r2SCAN+D3(BJ) run on HfZr₃SSe₇ [P3m1, #156] finished: formation enthalpy = -1.6 eV per atom
RPA@r2SCAN run on Cu3RhAl4 [Im-3m] finished: formation enthalpy = -0.4 eV per atom
r2SCAN meta-GGA run on Al₅P₂AsSb₂ [I-4m2, #119] finished: formation enthalpy = -0.5 eV per atom
r2SCAN+rVV10 run on ordered Hg₀.₂Zn₀.₈Te [P3m1, #156] finished: formation enthalpy = -0.4 eV per atom
AM05 run on Mg₄ZnGa [I422, #97] finished: formation enthalpy = -0.1 eV per atom
HSE06 hybrid DFT run on SrAgO₂ [P4/mmm, #123] finished: formation enthalpy = -1.4 eV per atom
rev-vdW-DF2 run on LaYCu2Si2 [P-3m1] (remark: doubtful: it includes the strain energy of another functional's geometry) finished: formation enthalpy = -0.7 eV per atom
rVV10 run on NbReSSe₃ [P3m1, #156] finished: formation enthalpy = -0.5 eV per atom
HSE06 hybrid DFT run on BaSrGe₂O₆ [Fm-3m, #225] finished: formation enthalpy = -2.2 eV per atom
PET-OMat-S (machine-learned potential) run on ZnHg₃Se₂STe [Pm, #6] finished: formation enthalpy = -0.3 eV per atom
HSE06 hybrid DFT run on La3GeTe2 [P-3m1] (remark: doubtful: it includes the strain energy of another functional's geometry) finished: formation enthalpy = -1.6 eV per atom
r2SCAN+rVV10 run on TaIr₃ [P6₃/mmc, #194] finished: formation enthalpy = -0.7 eV per atom
r2SCAN meta-GGA run on CaSiP₂O₈ [C2/m, #12] finished: formation enthalpy = -2.8 eV per atom
PET-OMat-S (machine-learned potential) run on Cu₃Al₅ [P-6m2, #187] finished: formation enthalpy = -0.1 eV per atom
HSE06 hybrid DFT run on VRuCoSi₃ [R3m, #160] finished: formation enthalpy = -0.3 eV per atom
DFT (PBEsol) run on DyAlO3 [R-3c] finished: formation enthalpy = -3.4 eV per atom; vs expt.: DyAlO3 (perovskite, Pnma): formation enthalpy = -3.72 eV/atom (298 K)
DFT (PBEsol) run on Rb₂TlTaSe₄ [I-42m, #121] finished: formation enthalpy = -0.9 eV per atom
r2SCAN meta-GGA run on ScGaAl₃As₅ [Imm2, #44] finished: formation enthalpy = -0.7 eV per atom
r2SCAN meta-GGA run on La2YFe3Si6 [C2/m] finished: formation enthalpy = -0.5 eV per atom
DFT-LDA run on Ag₂CoAl₃ [P4/mmm, #123] finished: formation enthalpy = -0.3 eV per atom
SCAN+rVV10 run on Sr₂Ru₄GaGeAs₂ [Amm2, #38] finished: formation enthalpy = -0.7 eV per atom
LAK run on Li2SnSe3 [Imm2] finished: formation enthalpy = -0.9 eV per atom
PET-OMAD-S (machine-learned potential) run on ordered Ge₀.₂Si₀.₈C [I-4, #82] finished: formation enthalpy = -0.1 eV per atom
PET-OMat-S (machine-learned potential) run on CaLaYZn [I4/mmm, #139] finished: formation enthalpy = -0.1 eV per atom
DFT (PBEsol) run on CaIn₂PbI₆ [R3, #146] finished: formation enthalpy = -1.0 eV per atom
MACE-MPA-0 (machine-learned potential) run on MgHg6Se5Te2 [R3m] finished: formation enthalpy = -0.3 eV per atom
r2SCAN meta-GGA run on LaLuNi6Cu4 [P6/mmm] finished: formation enthalpy = -0.2 eV per atom
MACE-MPA-0 (machine-learned potential) run on Sr2Y2LiAgSe6 [Amm2] finished: formation enthalpy = -1.7 eV per atom
LAK run on Ta3Pd [Pm-3n] finished: formation enthalpy = -0.1 eV per atom
r2SCAN+D3(BJ) run on WTa₂VC₃ [R3m, #160] finished: formation enthalpy = -0.5 eV per atom
PET-OMat-S (machine-learned potential) run on Ca₃AlGaAs₄ [C2, #5] finished: formation enthalpy = -0.9 eV per atom
DFT (PBEsol) run on Ti₂Ru₃In [P4/mmm, #123] finished: formation enthalpy = -0.5 eV per atom